| compound | space group | theory | density ρ [g/cm³] | energy relative to the most stable decomposition products [meV/atom] |
|---|---|---|---|---|
| S7O | Cc | r²SCAN+D4 | 2.03 | 81 |